DFT results

We ran rev-vdW-DF2 on the transition state for H diffusion into Ru(0001) (15.7 at./nm² of adsorbed H (9 per simulation cell), path linking the weakest-bound atom's most stable surface and subsurface (to 2.15 Å depth) sites, others as surface spectators) and found that its lower of the two H vibrational frequencies perpendicular to the path (host atoms fixed) is 1591 cm⁻¹ and its higher of the two H vibrational frequencies perpendicular to the path (host atoms fixed) is 1593 cm⁻¹.
When atomic H on the Si-terminated C54-TiSi2(111) surface (axes a < b < c, the most weakly bound atom of an adsorbed layer of 10.3 H atoms/nm² (7 per cell), with the others left on the surface, most stable site) is calculated with rev-vdW-DF2 (remark: the clean surface is partly reconstructed; the layer reconstructs the surface, and other reconstructions may be lower), the H local vibrational mode (LVM) frequency, lowest of three, host frozen is 664 cm⁻¹, the H vib. freq. (fixed host, 2nd highest of 3 modes) is 952 cm⁻¹ and the vibrational wavenumber of H in the frozen host (highest of its three modes) is 1227 cm⁻¹.